| formula | case | functional | remark | core-level O 1s binding-energy shift (relative to its element's mean in the defect-free film) [eV] |
|---|---|---|---|---|
| amorphous InGaZnO4 | O atom (neighbours Ga at 1.90 Å (which has 3 O), In at 2.12 Å (5 O), In at 2.12 Å (5 O); 3.16 Å from the defect) at an O vacancy holding one H (charge -1; as H on metal; the missing O was bonded to 2 In and 1 Ga; nearest metals In at 1.9 Å, In at 2.5 Å, Ga at 3.1 Å, Ga at 3.7 Å and Ga at 3.8 Å) | r2SCAN ΔSCF | not checked against measurements; a learned potential made the glass; it may ionize in a larger cell; metals trap two of the electrons, and in HSE06 such forms are almost never as stable as charge +1; without the cell's charged background, about 0.2 eV higher per unit of positive charge | -0.81 |